DFT results

With RPBE//rev-vdW-DF2, we obtain for SiH3 adsorbed on Mo(110) precovered with 5.3 Cl per nm² (1.12 nm² cell) (remark: the same calculation in rev-vdW-DF2 missed its lab check on clean surfaces; the layer rearranges into a higher form than its reference, and a lower one may exist) an E_f (vs. SiH4(g), H2(g)) of -0.93 eV and a ΔE_ads relative to the clean surface (positive = weaker adsorption) of 0.68 eV.